Computed values

compound; symmetry; system; theory; DOS within ~0.4 eV of E_F [states/eV per atom]
Nb3Mo; P4/mmm; neutral Mo vacancy, 32-atom cell; HSE12; 0.879
Ga2Al3O8; C2/m; S replacing O (SO) (site 1 of 3), 1 in every 16 substituted; PBEsol; 0.348